First-principles data

A15 Ti3Pt, Be-on-Pt substitution, site fraction 1/8 by SOGGA => substitution energy 2.69 eV
hexagonal vanadium disilicide(11-20) slab, t_film = 9.8 Å by DFT (PBEsol) => surface energy 2.51 J/m2
Ag2HgSiS3Se (Cm) by PET-MAD-S 1.6 (machine-learned potential) => volume 23.2 Å³/atom
Hf2V2C3N (C2/m, monoclinic) by optB86b-vdW => density of states within about 0.4 eV of the Fermi level 0.381 states/eV per atom
CaScCuS2Te (Cmcm), neutral Ca vacancy, 36-atom cell, from the pure elements by hybrid DFT (HSE06) (remark: doubtful: it includes the strain energy of another functional's geometry) => defect formation energy 4.28 eV
Cs2Rb2AgAu3S2Se2 (P1) by DFT (r2SCAN) (remark: doubtful: two programs disagree under PBEsol) => hole mass (harmonic mean over directions) 0.466 m_e
TaRhNi4 (F-43m, cubic) by DFT (PBEsol) => density of states within about 0.4 eV of the Fermi level 1.139 states/eV per atom
Cd5ZnS5Te (P3m1, trigonal), Ag-on-Cd substitution (site 3 of 5), site fraction 1/20 by AM05 (remark: doubtful: the moment doesn't fit the electron count, so bands are partly filled on this k-mesh) => theoretical widest gap near the Fermi level 0.244 eV, theoretical gap between filled and empty levels 0.000 eV